Computed values

r²SCAN run on 3R-CaSi2 (space group R-3m) finished: magnetization M = 0.0 μB per atom
r²SCAN run on Sr3La2Bi2Sc2O7 (space group I4/mmm) finished: V/N = 20 Å³/atom
r²SCAN run on Rb2KAg9Au6 (space group No. 191), (10-11)-oriented surface finished: work function φ = 3.4 eV
r²SCAN+rVV10 run on Bi2GaAsTe6 (space group No. 146), temperature: 300 finished: κL along c at 300 K (r2SCAN-BTE) = 0.60 W m⁻¹ K⁻¹
r²SCAN+rVV10 run on Ni2WMoSe4Cl4 (space group P-6m2) (remark: the magnetic order is undecided) finished: maximum local moment m_max = 1.57 Bohr magnetons, net magnetization = 0.19 T, ferromagnetic stabilization energy relative to the lowest competing magnetic order = 0.0 meV per magnetic atom
r²SCAN run on TiReC2 (space group No. 194), (10-12)-oriented surface finished: specific surface energy = 1.9 J/m^2
r²SCAN+U, with HSE06's ε∞ run on FeGaF5 (space group No. 12) finished: highest phonon frequency at Γ with the non-analytical term correction = 714 cm-1, static birefringence Δn(0) = 0.81
vdW-DF-cx run on TaOBr2 (space group Pmmn) finished: V/N = 23 Å³/atom